Task: estimate the r2SCAN+rVV10 result for the band of the O-H stretch of hydrogen-bonded OH bonded to Si (the highest in wavenumber of 3 such; one mode per cell) at the reacting site after the step O-H* + Hf(NMe2)4 → O-Hf(NMe2)3* + HNMe2 on 4H-SiC(0001) with 1 ML of OH atop the surface Si atoms (in-plane cell area of 1.0 nm²) (remark: an idealized termination; the product may have lower forms; rough for a hydrogen-bonded group).
Answer: anharmonic wavenumber (Morse estimate) 3441 cm-1

Q: What does r2SCAN give for W on Hf's site in HfO2 in Pca21 (net spin 2 μB at charge 0 and 3 μB at charge -1) (remark: from an extrapolated curve; such barriers missed their lab check, and real ones can be far lower)?
A: The classical capture barrier from the configuration-coordinate curves (electron capture at charge 0) is 0.03 eV, the Marcus capture barrier (electron capture at charge 0) is 0.04 eV, the classical capture barrier from the configuration-coordinate curves (hole capture at charge -1) is 2.42 eV and the Marcus capture barrier (hole capture at charge -1) is 1.53 eV.